| compound | space group | system | theory | remark | result |
|---|---|---|---|---|---|
| InSiTe3 | P-31m | - | HSE06 hybrid DFT | - | computed widest gap near the Fermi level 0.954 eV; computed gap between filled and empty levels 0.954 eV |
| tetragonal LaPt2SnP | P4/nmm, No. 129 | (110) slab, 4.5 Å thick | HISS | - | work function 4.15 eV |
| LiScTi2O6 | R3 | neutral Li-on-Sc antisite, 40-atom cell | HSE06 hybrid DFT | - | computed widest gap near the Fermi level 3.176 eV; computed gap between filled and empty levels 0.986 eV; net spin moment of the cell 2 μB; largest spin moment on one atom 0.556 μB |
| RuPdGa2 | P4/mmm | (110) surface, 4.3 Å film | r2SCAN+SOC | - | surface energy 1.58 J/m2 |
| tetragonal FeAlGe | P42/mmc, No. 131 | - | PBEsol+DMFT | - | largest lasting moment of a d shell in the paramagnet 0.286 μB; largest instantaneous moment of a d shell 1.670 μB |
| chalcopyrite AgGaSe2 | - | Au atom occupying a Ga lattice site, 1 in every 8 substituted | r2SCAN meta-GGA | - | substitution energy 2.88 eV |
| MgPd2As | - | (001) film, about 8 Å thick (on the ordered crystal's own axes) | HSE06 hybrid DFT | - | density of states within about 0.2 eV of the Fermi level 0.356 states/eV per atom |
| orthorhombic CsAlCl4 | Pnma, No. 62 | - | DFT (PBEsol) | - | computed band gap 5.37 eV |
| hexagonal TaSnSe2 | P63/mmc, No. 194 | neutral Ta vacancy, 32-atom simulation cell | vdW-DF-cx | - | density of states within about 0.4 eV of the Fermi level 0.460 states/eV per atom |
| monoclinic SrAl4O7 | C2/c, No. 15 | Te atom occupying an Al lattice site (site 1 of 2), 1 in every 8 substituted | r2SCAN+D3(BJ)-ATM | doubtful: the result may have an error that comes from the set-up or the analysis | largest spin moment on one atom 0.206 μB |
| tetragonal Sc4TiAs5 | I4/m, No. 87 | - | DFT (PBEsol) | - | elastic constant C33 231.1 GPa; elastic constant C44 43.37 GPa; Poisson's ratio (Hill average) 0.245; longitudinal speed of sound in a polycrystal 5.872 km/s; transverse speed of sound in a polycrystal 3.410 km/s; elastic Debye temperature 421.6 K |
| orthorhombic MoPd2 | Cmcm, No. 63 | (100) slab, 16.4 Å thick | r2SCAN meta-GGA | - | density of states within about 0.2 eV of the Fermi level 0.806 states/eV per atom |
| monoclinic ordered InAs0.25Sb0.75 | Pm, No. 6 | neutral Sb on the In site (site 1 of 4), 32-site supercell, all Δμ = 0 relative to the elemental phases | PET-MAD-S 1.6 (machine-learned potential) | - | formation energy 1.33 eV |
| monoclinic Ru2CoNiGe4 | Cm, No. 8 | (010) slab, 9.3 Å thick | r2SCAN meta-GGA | - | surface energy 1.70 J/m2 |
| Fe4Si3Ge | Im-3m | - | DFT (PBEsol) | - | shear modulus (Hill average) 98.96 GPa; Young's modulus (Hill average) 261.6 GPa; highest zone-centre vibration of the computed cell 380.3 cm⁻¹; energy of mixing from FeSi and FeGe in the Pm-3m structure 28.00 meV/atom; Poisson's ratio (Hill average) 0.322; longitudinal speed of sound in a polycrystal 7.143 km/s |
| monoclinic Na5H4F | C2/m, No. 12 | (110) slab, 9.5 Å thick | HISS | doubtful: it includes the strain energy of another functional's geometry | surface energy 0.61 J/m2 |